Computed values

| formula | space group | method | computed least direct gap [eV] |
|---|---|---|---|
| BrCl$_{2}$Sc$_{2}$ | C2/m, monoclinic | HSE06 | 1.10 |